## Si dangling bond back-bonded to three C atoms near the Al2O3/4H-SiC(0001) interface, 0.8 Å into the 4H-SiC from interface 1, the Si face, (0001), of 4H-SiC against Al2O3, total charge 0, reaction: Si• + NH3 → Si-NH2 + H
DFT (r2SCAN) results
remark: one path at one site in one model; an end point may not be fully relaxed; more than one step, with one saddle converged; the path dips below its start; only H's modes are counted; not checked against measurements
ZPE correction to E_a,fwd with ordinary hydrogen (protium): -0.228 eV
zero-point correction to the forward migration or reaction barrier for ²H: -0.161 eV
ZPE(transition state) − ZPE(final state) for hydrogen: 0.055 eV
zero-point vibrational energy correction to the reverse activation barrier, deuterium isotope: 0.039 eV
ZPE correction to the reaction energy (H): -0.283 eV
change in reaction energy due to zero-point energy, deuterated: -0.200 eV

## Si• with Ge, O and Si back bonds near the interface of HfO2/SiO2 on Si0.5Ge0.5(001) coherently strained to Si, 0.4 Å into the Si0.5Ge0.5 from interface 4, the lower (001) face of Si0.5Ge0.5 against SiO2, total charge 0, reaction: Si-H + H2O → Si-OH + H2
DFT (r2SCAN) results
remark: one path at one site in one model; the products have a lower arrangement; only H's modes are counted; not checked against measurements
ZPE correction to E_a,fwd with ordinary hydrogen (protium): -0.151 eV
zero-point correction to the forward migration or reaction barrier for ²H: -0.107 eV
ZPE(transition state) − ZPE(final state) for hydrogen: -0.026 eV
zero-point vibrational energy correction to the reverse activation barrier, deuterium isotope: -0.019 eV
ZPE correction to the reaction energy (H): -0.125 eV
change in reaction energy due to zero-point energy, deuterated: -0.088 eV

## reaction Ru(chd)(CO)3* → Ru(cyclo[CH2CHCHCHCHCH])(CO)3* + H* on Ru/Si-terminated CsCl-type RuSi(110), chd: 1,3-cyclohexadiene
rev-vdW-DF2 results
remark: the barrier may be too low, as DFT didn't follow the whole path; the barrier may be far too high, as the path may not begin at the reactant's lowest pose
ΔZPE‡ (forward): -0.18 eV

## Si DB backed by three N atoms near the interface of Si3N4 with the polar faces of Al0.25Ga0.75N, 1.0 Å into the amorphous Si3N4 from interface 2, the N face, (000-1), of Al0.25Ga0.75N against Si3N4, total charge 0, reaction: Si-H + NH3 → Si-NH2 + H2
DFT (r2SCAN) results
remark: one path at one site in one model; only H's modes are counted; not checked against measurements
ZPE correction to E_a,fwd with ordinary hydrogen (protium): -0.179 eV
zero-point correction to the forward migration or reaction barrier for ²H: -0.127 eV
ZPE(transition state) − ZPE(final state) for hydrogen: -0.028 eV
zero-point vibrational energy correction to the reverse activation barrier, deuterium isotope: -0.020 eV
ZPE correction to the reaction energy (H): -0.152 eV
change in reaction energy due to zero-point energy, deuterated: -0.107 eV

## near-interface dangling-bond defect on a C atom bonded to three Si atoms, in SiO2 on the polar (0001)/(000-1) surfaces of 4H-SiC, 0.8 Å into the 4H-SiC from interface 2, the C face, (000-1), of 4H-SiC against SiO2, total charge 0, reaction: C-H + HCl → C-Cl + H2
DFT (r2SCAN) results
remark: one path at one site in one model; an end point may not be fully relaxed; the reactants have a lower arrangement; the products have a lower arrangement; only H's modes are counted; not checked against measurements
ZPE correction to E_a,fwd with ordinary hydrogen (protium): -0.176 eV
zero-point correction to the forward migration or reaction barrier for ²H: -0.125 eV
ZPE(transition state) − ZPE(final state) for hydrogen: -0.173 eV
zero-point vibrational energy correction to the reverse activation barrier, deuterium isotope: -0.123 eV
ZPE correction to the reaction energy (H): -0.003 eV
change in reaction energy due to zero-point energy, deuterated: -0.002 eV

## regular Hf-O bond near the interface of HfO2 on Si(001), 1.7 Å into the amorphous HfO2 from interface 1, the upper (001) face of Si against HfO2, total charge 0, reaction: Hf-O + NH3 → Hf-NH2 + H-O
DFT (r2SCAN) results
remark: one path at one site in one model; the bonds that change differ from those named; only H's modes are counted; not checked against measurements
ZPE correction to E_a,fwd with ordinary hydrogen (protium): -0.055 eV
zero-point correction to the forward migration or reaction barrier for ²H: -0.039 eV
ZPE(transition state) − ZPE(final state) for hydrogen: -0.032 eV
zero-point vibrational energy correction to the reverse activation barrier, deuterium isotope: -0.022 eV
ZPE correction to the reaction energy (H): -0.023 eV
change in reaction energy due to zero-point energy, deuterated: -0.016 eV

## a Si dangling bond (backed by three Si) near the interface of HfSiO4 on Si(001), 0.6 Å into the Si from interface 1, the upper (001) face of Si against HfSiO4, total charge -1, reaction: Si-H + H in a bond of the channel → bare Si + H2
DFT (r2SCAN) results
remark: one path at one site in one model; the bonds that change differ from those named; only H's modes are counted; the same calculation in HSE06 missed its lab check
ZPE correction to E_a,fwd with ordinary hydrogen (protium): -0.138 eV
zero-point correction to the forward migration or reaction barrier for ²H: -0.098 eV
ZPE(transition state) − ZPE(final state) for hydrogen: -0.105 eV
zero-point vibrational energy correction to the reverse activation barrier, deuterium isotope: -0.074 eV
ZPE correction to the reaction energy (H): -0.033 eV
change in reaction energy due to zero-point energy, deuterated: -0.023 eV

## O vacancy close to the GaN(0001)/HfO2 interface, 3.0 Å into the amorphous HfO2 from interface 1, the Ga face, (0001), of GaN against HfO2, total charge +1, reaction: H in the O vacancy → the vacancy + H on a nearby anion
DFT (r2SCAN) results
remark: one path at one site in one model; the products have a lower arrangement; only H's modes are counted, with one too many at the saddle; not checked against measurements
ZPE correction to E_a,fwd with ordinary hydrogen (protium): 0.010 eV
zero-point correction to the forward migration or reaction barrier for ²H: 0.007 eV
ZPE(transition state) − ZPE(final state) for hydrogen: -0.085 eV
zero-point vibrational energy correction to the reverse activation barrier, deuterium isotope: -0.060 eV
ZPE correction to the reaction energy (H): 0.096 eV
change in reaction energy due to zero-point energy, deuterated: 0.068 eV